Calculated properties

- electron-induced heterolytic cleavage SbHF → SbH⁺ + F⁻ in the gas phase: r²SCAN-D4//ωB97X-D3(BJ) (remark: not checked against measurements) thermochemical threshold energy at 0 K 9.77 eV
- gas-phase dissociation AlCl2(OiPr) → AlCl(OiPr) + Cl: CCSD(T)//ωB97X-D3(BJ) (remark: not checked against measurements) bond dissociation energy at 0 K 5.05 eV
- amorphous TiO2 with 4.1 OH per nm², Mo(CO)6 adsorbed, 1.46 nm² cell: transition-state theory on rev-vdW-DF2//r²SCAN+rVV10 (remark: not checked against measurements; one patch of a glass that a learned potential made) Arrhenius activation energy of molecular desorption (250 °C) 0.42 eV, log10 of the rate constant of molecular desorption in s⁻¹ (150 °C) 11.8, log10 of the rate constant of molecular desorption in s⁻¹ (250 °C) 12.8
- gas-phase dissociative electron attachment e⁻ + YH(OEt)2 → Y(OEt)2⁻ + H: ωB97M-V//ωB97X-D3(BJ) (remark: not checked against measurements) thermochemical threshold energy at 0 K 2.23 eV